Simulation summary

MACE-MPA-0 (machine-learned potential) run on orthorhombic Ta₇V (Pmmm) (remark: without LO-TO splitting) finished: highest zone-center phonon = 174 cm-1